Simulation summary

## tetragonal Fe$_{7}$Al in P4/mmm, no. 123, elements: metals
r²SCAN results
ΔE for the lowest-energy site swap of two unlike atoms: -0.11 eV

## RbInTe2 in I4/mcm, elements: metals
r²SCAN results
ΔE for the lowest-energy site swap of two unlike atoms: 3.04 eV

## monoclinic Cd$_{3}$Te$_{2}$S in Cc, no. 9, elements: metals
r²SCAN+rVV10 results
ΔE for the lowest-energy site swap of two unlike atoms: 3.69 eV

## trigonal Ba$_{3}$Fe$_{3}$Ge$_{2}$NbO$_{14}$ in P321, no. 150, elements: metals
r²SCAN+U results
ΔE for the lowest-energy site swap of two unlike atoms: 0.38 eV

## orthorhombic TaMn$_{2}$B$_{4}$ in Immm, no. 71
r²SCAN results
ΔE for the lowest-energy site swap of two unlike atoms: 1.84 eV

## hexagonal MnNiAs in P$\bar{6}$2m, no. 189
r²SCAN results
ΔE for the lowest-energy site swap of two unlike atoms: 0.87 eV

## Sr3PdSb2 in Pnma
r²SCAN results
remark: another defect is cheaper
ΔE for the lowest-energy site swap of two unlike atoms: 2.46 eV

## NdGaSb2 in I-42d
r²SCAN+rVV10 results
ΔE for the lowest-energy site swap of two unlike atoms: 0.85 eV

## Zr2TcFe3 in P63/mmc
r²SCAN results
ΔE for the lowest-energy site swap of two unlike atoms: 0.29 eV

## CuTaS3 in Pnma
r²SCAN+rVV10 results
ΔE for the lowest-energy site swap of two unlike atoms: 2.67 eV

## trirutile-type magnesium tantalate, elements: metals
HSE06 results
ΔE for the lowest-energy site swap of two unlike atoms: 0.86 eV

## cubic ScNi$_{4}$Au in F$\bar{4}$3m, no. 216
r²SCAN results
ΔE for the lowest-energy site swap of two unlike atoms: 1.01 eV

## tetragonal ZrPtGe$_{2}$ in P4/nmm, no. 129, elements: metals
r²SCAN results
ΔE for the lowest-energy site swap of two unlike atoms: 0.39 eV

## tetragonal ScNi$_{4}$H$_{4}$ in I4/m, no. 87
r²SCAN results
ΔE for the lowest-energy site swap of two unlike atoms: 1.73 eV

## orthorhombic Fe$_{5}$Pt in Cmmm, no. 65
r²SCAN results
ΔE for the lowest-energy site swap of two unlike atoms: 0.16 eV

## orthorhombic ThFe$_{3}$Al$_{2}$ in Cmmm, no. 65
r²SCAN results
ΔE for the lowest-energy site swap of two unlike atoms: 0.25 eV

## Co2Al5 in P63/mmc
r²SCAN results
ΔE for the lowest-energy site swap of two unlike atoms: 1.89 eV

## tetragonal ReAlGe in I4mm, no. 107
r²SCAN results
ΔE for the lowest-energy site swap of two unlike atoms: 0.36 eV

## AgZnGaSe3 in Cm
HSE06 results
ΔE for the lowest-energy site swap of two unlike atoms: 0.21 eV

## monoclinic Ag$_{2}$CdGeS$_{4}$ in Pc, no. 7
r²SCAN results
ΔE for the lowest-energy site swap of two unlike atoms: 0.22 eV

## AuLa4Te3 in Cmmm
r²SCAN results
ΔE for the lowest-energy site swap of two unlike atoms: 0.11 eV

## HfGeSe3 in Pnma
r²SCAN+rVV10 results
ΔE for the lowest-energy site swap of two unlike atoms: 2.23 eV

## rhombohedral YCr(BO$_{3}$)$_{2}$ in R$\bar{3}$, no. 148
r²SCAN+U results
ΔE for the lowest-energy site swap of two unlike atoms: 1.28 eV

## CuGa5Se8 in P-42m
r²SCAN results
ΔE for the lowest-energy site swap of two unlike atoms: 0.03 eV

## BaHoAgS3 in C2/m
HSE06 results
ΔE for the lowest-energy site swap of two unlike atoms: 1.16 eV

## tetragonal AgAlSnSe$_{4}$ in I$\bar{4}$, no. 82
r²SCAN results
ΔE for the lowest-energy site swap of two unlike atoms: 0.25 eV

## tetragonal RhPt$_{2}$ in I4/mmm, no. 139
r²SCAN results
ΔE for the lowest-energy site swap of two unlike atoms: 0.11 eV

## tetragonal Zr$_{2}$Co in I4/mcm, no. 140
r²SCAN results
ΔE for the lowest-energy site swap of two unlike atoms: 2.21 eV

## rhombohedral Sc$_{3}$Ni$_{2}$ in R$\bar{3}$, no. 148
r²SCAN results
ΔE for the lowest-energy site swap of two unlike atoms: 1.19 eV

## monoclinic RhV$_{2}$S$_{4}$ in C2/m, no. 12
r²SCAN+rVV10 results
ΔE for the lowest-energy site swap of two unlike atoms: 0.20 eV

## TlFe(BO3)2 in R-3
r²SCAN+U results
ΔE for the lowest-energy site swap of two unlike atoms: 0.96 eV

## orthorhombic Ca$_{2}$HfO$_{4}$ in Pbam, no. 55
r²SCAN results
ΔE for the lowest-energy site swap of two unlike atoms: 1.33 eV